compound  symmetry  theory  ΔE_f [eV atom⁻¹]
C4H4Ag2O4S  P21/c  r²SCAN+rVV10  -0.52
Zr6Ir2N  P21/c  r2SCAN  -0.90
Ba2Pt8Ge  Amm2  r2SCAN  -0.67
Sc₄HfCo₅  P4/mmm, no. 123  r2SCAN  -0.33